When ZrVCu₂Pb₄ (space group P4mm) is calculated with r2SCAN, the net magnetic moment is 0.33 μB per atom.